| Crystal | Symmetry | System | Method | Calculated band gap [eV] | measured |
|---|---|---|---|---|---|
| Cs₂NaLiSiO₄ | P1, #1 | - | TPSS | 3.5 | - |
| (11-20) O3-NaCoO₂ surface | - | thickness t = 5.8 Å | HSE | 2.6 | - |
| CdZnS₂ | R3m, #160 | - | PBE0@PBE | 3.0 | - |
| (11-20) Cs₂O surface | R-3m, #166 | thickness t = 10.7 Å | GGA-PBE | 0.5 | Cs2O (R-3m): band gap 2.0 eV (n-type) |